| formula | symmetry | theory | total moment (4f moments not included) [μB per formula unit] |
|---|---|---|---|
| monoclinic HoMnO₆Te | C2/c | r2SCAN+U | 0.00 |